DFT results

| Compound | Space group | System | Theory | Work function Φ [eV] |
|---|---|---|---|---|
| Fe₃GaMn(010) slab | P2₁/m, #11 | - | r²SCAN | 4.63 |
| Hf5NbC6 | P-3m1 | (10-14) surface | r²SCAN | 3.87 |
| Lu₂Os(001) slab | I4/mmm, #139 | - | r²SCAN | 3.34 |
| IrLaNi(101) slab | Imma, #74 | spin-paired calculation | r²SCAN | 2.78 |
| Sb3Te4 | R-3m | (0001) surface | r²SCAN+D4 | 4.33 |
| Hf₂KN₉Sc₆(0001) slab | P3̄m1, #164 | - | r²SCAN | 1.78 |
| CoSi₃Th(110) slab | I4mm, #107 | spin-paired calculation | r²SCAN | 3.98 |
| CrFe₂(112̄1) slab | P3̄m1, #164 | - | r²SCAN | 4.10 |
| Al₂NiSe(0001) slab | R3̄m, #166 | spin-paired calculation | r²SCAN | 6.59 |
| Pt3Au | P-3m1 | (0001) surface | r²SCAN | 5.44 |
| Ni3Ga2Te2 | R-3m | (0001) surface, no spin | r²SCAN | 3.99 |
| In₃N₄Zr₆(0001) slab | P6̄m2, #187 | - | r²SCAN | 4.03 |